Computed values

* Sn6V4Nb2Y (C222): r2SCAN meta-GGA density 7.806 g/cm³, mean distance to the nearest neighbour 2.841 Å, lattice constant a 5.601 Å, lattice constant b 9.660 Å, lattice constant c 9.364 Å, mean distance from Nb to its 10 nearest neighbours 2.839 Å